Simulation summary

Formula	System	Functional	Remark	Mg dopant segregation energy from the center of the film (negative favors segregation) [eV per Mg]
unsupported 6-cation-layer Hf0.5Zr0.5O2 (101) slab cleaved from the tetragonal P42/nmc phase	Miller indices w.r.t. a = 3.6, b = 3.6, c = 5.2 Å, alternating Hf/Zr planes, clean, 1 V_O and 1 Mg_Hf per 45 Å², subsurface dopants (cation layer 2)	LDA on r²SCAN+rVV10 geometries	the same calculation in r2SCAN+rVV10 missed its lab check; the doped film is only metastable; includes the doped film's leaving its phase with the dopants in the middle	-0.401